DFT results

With r2SCAN+rVV10, we obtain for a neutral Zn vacancy in tetragonal ZnZr2 [I4/mmm, No. 139] (27-atom supercell, Zn-rich conditions) (remark: doubtful: it includes the strain energy of another functional's geometry) a ΔEf of 1.4 eV. With MACE-MPA-0+D3(BJ) (machine-learned potential), we obtain for neutral antisite Ti on the Mg sublattice (site 1 of 2) in rhombohedral GeMg2O6Ti [R3, No. 146] (40-atom supercell, elemental reference states) a ΔEf of -0.3 eV. With PBEsol, we obtain for a neutral Sn vacancy in SnGe4 [Cm] (30-atom cell, Ge-rich) a ΔEf of 2.4 eV. Calculations on neutral antisite Zn on the Mg sublattice in monoclinic MgO4Zn3 [Pm, No. 6] (32-atom supercell, elemental reference states) with MACE-MPA-0 (machine-learned potential) yield a ΔEf of 2.4 eV. With r2SCAN, we obtain for a neutral S vacancy (site 1 of 4) in NbW3S8 [Pmm2] (24-atom cell, from the pure elements) (remark: doubtful: it includes the strain energy of another functional's geometry) a ΔEf of 3.4 eV. Calculations on a neutral O interstitial in rock-salt GaN [Fm-3m] (32-atom cell, Ga-rich) with MACE-MPA-0 (machine-learned potential) yield a ΔEf of 1.0 eV. Calculations on a neutral Ti-on-Ta antisite (site 2 of 2) in Ta3TiC4 [Cmmm] (32-atom cell, from the pure elements) with PBEsol yield a ΔEf of -0.7 eV. With optB86b-vdW, we obtain for the neutral B interstitial in NiAs-type NiTe [P6_3/mmc, No. 194] (biaxially strained by +0.5% in the (0001) plane, supercell of 32 atoms, tellurium-rich) (remark: doubtful: it includes the strain energy of another functional's geometry) a ΔEf of 3.1 eV.